Compound; Symmetry; Method; Calculated bandgap [eV]
monoclinic GeBrCl; C2/m, No. 12; HSE06; 3.27
tetragonal Cs2CdSnTe4; I-42m, No. 121; HSE06; 1.61
tetragonal Na4Sr2O(PO4)2; I4/mmm, No. 139; r2SCAN; 4.30
orthorhombic NaLiCu2S2; Pmc21, No. 26; DD-r2SCANH with spin-orbit coupling; 2.59
TlAgF6; P4/mnc; r2SCAN; 1.87
Ba2SiTe4; P21/m; HSE06; 1.09
NaGdSe2; R-3m; r2SCAN; 2.33
tetragonal CeYAs; I4/mmm, No. 139; r2SCAN; 0.00